Relaxed structures from a DFT study of C on Al's site next to a vacancy of Al in Al2O3 (R-3c)

They can include metastable forms, forms that only their symmetry keeps from distorting, and reference structures, such as a clean host or a free molecule. Many lattices were held, and may come from another functional. Learned potentials proposed many of the starting structures, and made any amorphous part.

A supercell with the defect (30 Al, 1 C and 48 O atoms, charge +2, net moment 4 μB), relaxed in r2SCAN:
79
Lattice="4.7596 8.2438 0 9.5191 0 0 4.7596 -2.7479 -8.6642" pbc="T T T"
Al 14.28 5.495 -8.636
Al 9.513 0.037 -8.386
Al 14.276 0 -8.406
Al 11.87 4.095 -8.386
Al 16.694 4.114 -8.385
O 10.438 -1.386 -7.672
O 15.003 4.026 -7.662
O 12.645 5.604 -7.673
O 5.695 -1.355 -7.568
O 7.881 -0.107 -7.572
O 12.629 -0.121 -7.574
O 10.256 1.499 -7.565
O 14.989 1.491 -7.579
O 8.065 2.736 -7.564
O 12.81 2.757 -7.576
O 10.231 4.017 -7.568
O 17.387 5.6 -7.572
Al 7.114 1.371 -6.794
Al 11.917 1.374 -6.767
Al 9.527 5.523 -6.785
Al 7.296 -1.485 -6.318
Al 11.772 -1.411 -6.333
Al 9.517 2.748 -6.278
Al 14.288 2.886 -6.317
O 3.901 -1.661 -5.454
O 6.653 0.084 -5.456
O 11.2 0.109 -5.411
O 8.611 1.35 -5.377
O 13.274 1.571 -5.445
O 6.393 2.605 -5.413
O 11.139 2.666 -5.382
O 8.768 4.211 -5.378
O 10.971 5.524 -5.414
O 8.782 -1.46 -5.264
O 13.528 4.179 -5.267
O 15.809 5.515 -5.247
Al 9.586 0.001 -4.519
Al 7.121 4.036 -4.518
Al 11.847 4.16 -4.52
Al 7.165 1.339 -4.122
Al 11.914 1.422 -4.143
Al 9.478 5.489 -4.142
Al 14.262 5.498 -4.076
O 3.466 -0.001 -3.278
C 4.755 -0.001 -3.284
O 5.402 1.117 -3.283
O 10.162 7.127 -3.287
O 8.041 0.01 -3.193
O 10.287 1.262 -3.247
O 7.846 2.821 -3.244
O 12.612 2.846 -3.192
O 5.662 4.067 -3.221
O 10.409 4.163 -3.245
O 7.871 5.395 -3.216
O 12.584 5.422 -3.21
O 15.059 6.991 -3.208
Al 9.521 2.748 -2.397
Al 4.71 2.719 -2.305
Al 7.18 6.857 -2.3
Al 11.891 6.916 -2.301
Al 9.542 -0.01 -1.906
Al 7.107 4.105 -1.904
Al 11.893 4.151 -1.907
O 1.668 -0.102 -1.105
O 8.816 1.483 -1.081
O 6.21 2.727 -1.112
O 10.964 2.778 -1.08
O 4.023 4.015 -1.057
O 8.765 3.994 -1.091
O 6.409 5.599 -1.06
O 11.151 5.622 -1.105
O 13.363 6.875 -1.056
O 6.396 -0.118 -0.978
O 4.04 1.477 -0.977
O 8.597 6.883 -0.98
Al 2.342 1.405 -0.261
Al 7.177 1.393 -0.266
Al 9.511 5.452 -0.261
Al 4.758 5.497 -0.246

A supercell with the defect (30 Al, 1 C and 48 O atoms, charge +2, net moment 4 μB), relaxed in HSE06:
79
Lattice="4.7596 8.2438 0 9.5191 0 0 4.7596 -2.7479 -8.6642" pbc="T T T"
Al 14.275 5.494 -8.651
Al 9.497 0.033 -8.389
Al 14.283 0.001 -8.395
Al 11.877 4.09 -8.394
Al 16.698 4.118 -8.388
O 10.441 -1.386 -7.684
O 15.012 4.039 -7.667
O 12.64 5.601 -7.694
O 5.69 -1.359 -7.561
O 7.875 -0.109 -7.567
O 10.246 1.494 -7.567
O 14.986 1.492 -7.555
O 8.067 2.742 -7.561
O 12.816 2.759 -7.57
O 10.24 4 -7.569
O 17.388 5.607 -7.564
O 12.636 -0.11 -7.549
Al 7.123 1.376 -6.79
Al 11.894 1.391 -6.779
Al 9.551 5.503 -6.806
Al 11.756 -1.377 -6.375
Al 7.35 -1.519 -6.303
Al 9.513 2.743 -6.264
Al 14.297 2.967 -6.308
O 3.894 -1.687 -5.453
O 6.654 0.073 -5.442
O 11.209 0.109 -5.404
O 8.604 1.363 -5.378
O 13.267 1.599 -5.433
O 6.396 2.609 -5.405
O 11.165 2.644 -5.388
O 8.766 4.235 -5.383
O 10.968 5.511 -5.41
O 8.797 -1.437 -5.28
O 13.526 4.193 -5.275
O 15.836 5.511 -5.246
Al 9.556 -0.019 -4.536
Al 7.137 4.013 -4.489
Al 11.892 4.142 -4.537
Al 7.183 1.34 -4.101
Al 11.872 1.411 -4.103
Al 9.513 5.452 -4.121
Al 14.204 5.497 -4.12
O 3.47 -0.012 -3.292
C 4.754 -0.009 -3.283
O 5.394 1.103 -3.288
O 10.157 7.123 -3.29
O 8.031 0.022 -3.164
O 10.265 1.251 -3.24
O 7.852 2.821 -3.23
O 12.6 2.816 -3.173
O 5.67 4.073 -3.219
O 10.417 4.134 -3.242
O 7.871 5.398 -3.242
O 12.57 5.412 -3.202
O 15.057 6.974 -3.225
Al 9.521 2.741 -2.379
Al 4.704 2.727 -2.312
Al 7.165 6.845 -2.307
Al 11.897 6.911 -2.301
Al 9.532 -0.013 -1.914
Al 7.1 4.103 -1.896
Al 11.889 4.141 -1.908
O 1.662 -0.109 -1.116
O 8.817 1.484 -1.067
O 6.208 2.724 -1.111
O 10.958 2.776 -1.066
O 4.02 4.013 -1.057
O 8.761 3.994 -1.083
O 6.41 5.595 -1.059
O 11.15 5.616 -1.102
O 13.364 6.872 -1.051
O 6.395 -0.123 -0.978
O 4.039 1.476 -0.975
O 8.597 6.874 -0.985
Al 2.336 1.398 -0.254
Al 7.175 1.388 -0.285
Al 9.514 5.447 -0.254
Al 4.756 5.492 -0.248

A supercell with the defect (30 Al, 1 C and 48 O atoms, charge +2, net moment 4 μB), relaxed in PBEsol:
79
Lattice="4.7596 8.2438 0 9.5191 0 0 4.7596 -2.7479 -8.6642" pbc="T T T"
Al 14.28 5.495 -8.631
Al 9.521 0.036 -8.383
Al 14.276 -0.001 -8.41
Al 11.867 4.102 -8.38
Al 16.691 4.105 -8.382
O 10.436 -1.391 -7.66
O 14.998 4.026 -7.657
O 12.649 5.607 -7.659
O 5.701 -1.353 -7.578
O 7.883 -0.105 -7.579
O 12.63 -0.132 -7.583
O 10.263 1.501 -7.568
O 14.982 1.493 -7.586
O 8.065 2.727 -7.565
O 12.809 2.757 -7.579
O 10.226 4.019 -7.567
O 17.385 5.594 -7.575
Al 7.104 1.36 -6.788
Al 11.926 1.359 -6.773
Al 9.525 5.534 -6.782
Al 7.277 -1.457 -6.305
Al 11.776 -1.433 -6.31
Al 9.519 2.748 -6.285
Al 14.28 2.885 -6.306
O 3.909 -1.656 -5.456
O 6.637 0.09 -5.46
O 13.272 1.562 -5.452
O 11.203 0.107 -5.413
O 8.631 1.366 -5.374
O 6.39 2.604 -5.415
O 11.147 2.668 -5.382
O 8.771 4.204 -5.375
O 10.969 5.528 -5.416
O 8.776 -1.452 -5.258
O 13.53 4.189 -5.26
O 15.797 5.504 -5.245
Al 9.593 0.01 -4.519
Al 7.117 4.04 -4.525
Al 11.849 4.17 -4.524
Al 7.155 1.325 -4.141
Al 11.928 1.415 -4.148
Al 9.475 5.504 -4.149
Al 14.274 5.496 -4.079
O 3.464 -0.003 -3.277
C 4.757 -0.001 -3.283
O 5.402 1.12 -3.282
O 10.166 7.125 -3.283
O 8.05 0.009 -3.198
O 10.297 1.262 -3.245
O 7.842 2.813 -3.247
O 12.616 2.85 -3.196
O 5.663 4.063 -3.216
O 10.41 4.168 -3.248
O 7.876 5.39 -3.207
O 12.586 5.428 -3.212
O 15.064 6.993 -3.207
Al 9.52 2.748 -2.41
Al 4.716 2.712 -2.308
Al 7.185 6.859 -2.301
Al 11.888 6.918 -2.305
Al 9.546 -0.012 -1.902
Al 7.106 4.102 -1.904
Al 11.895 4.153 -1.906
O 1.672 -0.103 -1.099
O 8.818 1.482 -1.086
O 6.21 2.723 -1.106
O 10.965 2.78 -1.086
O 4.025 4.012 -1.059
O 8.765 3.992 -1.096
O 6.411 5.601 -1.059
O 11.152 5.623 -1.103
O 13.361 6.875 -1.056
O 6.392 -0.119 -0.985
O 4.044 1.471 -0.985
O 8.6 6.888 -0.985
Al 2.347 1.409 -0.261
Al 7.18 1.387 -0.262
Al 4.759 5.496 -0.25
Al 9.508 5.452 -0.261

A supercell with the defect (30 Al, 1 C and 48 O atoms, charge +2, net moment 4 μB), relaxed in RPBE:
79
Lattice="4.7596 8.2438 0 9.5191 0 0 4.7596 -2.7479 -8.6642" pbc="T T T"
Al 14.28 5.495 -8.627
Al 9.52 0.035 -8.381
Al 14.276 -0.001 -8.409
Al 11.868 4.101 -8.378
Al 16.691 4.107 -8.379
O 5.696 -1.354 -7.576
O 10.429 -1.39 -7.65
O 7.883 -0.104 -7.575
O 12.632 -0.127 -7.582
O 10.265 1.497 -7.567
O 14.985 1.489 -7.584
O 8.061 2.728 -7.564
O 12.808 2.756 -7.576
O 10.229 4.023 -7.567
O 15.003 4.033 -7.644
O 12.652 5.6 -7.648
O 17.387 5.593 -7.572
Al 7.105 1.36 -6.786
Al 11.926 1.361 -6.77
Al 9.524 5.533 -6.779
Al 7.273 -1.46 -6.306
Al 11.779 -1.426 -6.313
Al 9.519 2.748 -6.282
Al 14.283 2.881 -6.307
O 3.915 -1.633 -5.453
O 6.615 0.083 -5.456
O 11.202 0.104 -5.411
O 8.629 1.363 -5.377
O 13.288 1.546 -5.449
O 6.387 2.607 -5.413
O 11.148 2.669 -5.384
O 8.77 4.205 -5.378
O 10.972 5.528 -5.413
O 8.778 -1.45 -5.267
O 13.527 4.188 -5.269
O 15.8 5.502 -5.255
Al 9.592 0.011 -4.522
Al 7.12 4.039 -4.526
Al 11.847 4.167 -4.525
Al 7.153 1.327 -4.141
Al 11.929 1.413 -4.148
Al 9.477 5.505 -4.149
Al 14.273 5.496 -4.081
O 3.461 -0.003 -3.276
C 4.756 -0.001 -3.282
O 5.403 1.123 -3.281
O 10.168 7.123 -3.282
O 8.043 0.008 -3.201
O 10.299 1.265 -3.246
O 7.843 2.81 -3.246
O 12.619 2.845 -3.198
O 5.657 4.064 -3.219
O 10.406 4.168 -3.247
O 7.878 5.396 -3.211
O 12.589 5.431 -3.213
O 15.066 6.988 -3.209
Al 9.52 2.748 -2.41
Al 4.715 2.713 -2.307
Al 7.185 6.859 -2.301
Al 11.888 6.918 -2.303
Al 9.547 -0.012 -1.903
Al 7.105 4.102 -1.904
Al 11.895 4.153 -1.906
O 1.672 -0.1 -1.099
O 8.816 1.478 -1.086
O 6.213 2.722 -1.107
O 10.969 2.78 -1.085
O 4.022 4.016 -1.059
O 8.762 3.996 -1.095
O 6.409 5.597 -1.059
O 11.149 5.621 -1.103
O 13.366 6.875 -1.056
O 6.39 -0.113 -0.988
O 4.04 1.467 -0.987
O 8.606 6.887 -0.988
Al 2.347 1.408 -0.26
Al 7.179 1.388 -0.262
Al 9.508 5.452 -0.26
Al 4.759 5.496 -0.249
